First-principles data

The neutral S vacancy (V_S) in ReSTe (No. 119) (24-site supercell, all Δμ = 0 relative to the elemental phases) was studied in DFT (PBEsol), where its energy of formation equals 3.9 eV.
WMo5 (100) (No. 12) (t_film = 7.7 Å) was studied in rev-vdW-DF2 (remark: doubtful: it includes the strain energy of another functional's geometry), where its specific surface energy equals 3.4 J m-2.